Computed values

Within DFT-LDA, Al$_2$Si$_2$TeSe (space group P2/m) (remark: doubtful: it includes the strain energy of another functional's geometry) is found to have an enthalpy of mixing ΔH$_{mix}$ from the R-3m end members AlSiTe and AlSiSe of 1.409 meV per atom.
Al4Si4TeSe3 (space group Pm) was studied in HSE06 hybrid DFT (remark: doubtful: it includes the strain energy of another functional's geometry), where its enthalpy of mixing ΔH$_{mix}$ from the R-3m end members AlSiTe and AlSiSe equals 4.165 meV per atom.
Within DFT-LDA, Al4Si4Te3Se (space group Pm) (remark: doubtful: it includes the strain energy of another functional's geometry) is found to have an enthalpy of mixing ΔH$_{mix}$ from the R-3m end members AlSiTe and AlSiSe of 3.938 meV per atom.